low-density amorphous InGaZnO4 (5.53 g/cm³), O atom (neighbours Zn at 1.96 Å (which has 4 O), In at 2.08 Å (4 O), In at 2.13 Å (5 O), In at 2.46 Å (5 O); 2.51 Å from the defect) at an O vacancy (charge +2; the missing O was bonded to 1 In, 1 Ga and 1 Zn; nearest metals Ga at 2.0 Å, Zn at 2.1 Å, In at 2.3 Å, Ga at 2.6 Å and Ga at 3.3 Å) / r2SCAN with a full core hole (remark: such values missed their lab check; a learned potential made the glass; includes a lasting rearrangement of the glass) / O K-edge absorption onset shift relative to the same atom without the defect -0.46 eV / centre-of-gravity shift of the O K-edge absorption spectrum with respect to the same atom in the defect-free cell -0.28 eV